{"formula": "W5Mo3", "sg": "Pmm2", "case": "neutral tungsten vacancy (site 1 of 5), 32-atom simulation cell, W-rich chemical potentials", "xc": "HSE06 hybrid DFT", "remark": "doubtful: it includes the strain energy of another functional's geometry", "formation enthalpy [eV]": 4.11}
{"formula": "Ti2Pd2GaBi", "sg": "I-42d", "case": "neutral titanium on the palladium site, 24 atoms per supercell, pure elements as reference", "xc": "DFT (PBEsol)", "formation enthalpy [eV]": 3.35}
{"formula": "CsRbTl2I4", "sg": "P2/m", "case": "neutral rubidium vacancy, 32 atoms per supercell, pure elements as reference", "xc": "DFT (PBEsol)", "formation enthalpy [eV]": 3.68}
{"formula": "KLaIn2Cl6", "sg": "R3", "case": "neutral chlorine vacancy (site 1 of 2), 30 atoms per supercell, pure elements as reference", "xc": "r2SCAN meta-GGA", "formation enthalpy [eV]": 4.14}
{"formula": "TaSe4", "sg": "C2/c", "case": "neutral argon interstitial, 30-atom simulation cell, Se-rich chemical potentials", "xc": "DFT (PBEsol)", "formation enthalpy [eV]": 1.98}
{"formula": "MgAu8Al2", "sg": "P-1", "case": "neutral Mg interstitial, 33-atom cell, from the pure elements", "xc": "r2SCAN meta-GGA", "formation enthalpy [eV]": -0.44}
{"formula": "Au4FBr3", "sg": "Cmm2", "case": "neutral Au vacancy (next to 1 F), 32-atom cell, from the pure elements", "xc": "HSE06+D3(BJ)", "remark": "doubtful: it includes the strain energy of another functional's geometry", "formation enthalpy [eV]": 0.06}
{"formula": "NbWS3Se", "case": "neutral S-on-Se antisite in a sheet, 36-atom cell, from the pure elements", "xc": "HSE06 hybrid DFT", "remark": "doubtful: it includes the strain energy of another functional's geometry", "formation enthalpy [eV]": -0.30}
{"formula": "In3Al3P4Sb2", "sg": "P1", "case": "neutral indium vacancy (next to 3 P and 1 Sb), 48 atoms per supercell, pure elements as reference", "xc": "DFT-LDA", "remark": "doubtful: it includes the strain energy of another functional's geometry", "formation enthalpy [eV]": 2.40}
{"formula": "Hg2Zn5S6Se", "sg": "P1", "case": "neutral zinc vacancy (site 3 of 5), 28 atoms per supercell, pure elements as reference", "xc": "HSE06 hybrid DFT", "remark": "doubtful: it includes the strain energy of another functional's geometry", "formation enthalpy [eV]": 4.97}
{"formula": "Cs2TcBr4I2", "sg": "I4/mmm", "case": "neutral iodine vacancy, 36 atoms per supercell, pure elements as reference", "xc": "r2SCAN+SOC", "remark": "doubtful: it includes the strain energy of another functional's geometry", "formation enthalpy [eV]": 0.93}
{"formula": "LaY3As4", "sg": "Cmmm", "case": "neutral lanthanum on the yttrium site (site 1 of 2), 32 atoms per supercell, pure elements as reference", "xc": "r2SCAN meta-GGA", "formation enthalpy [eV]": 0.32}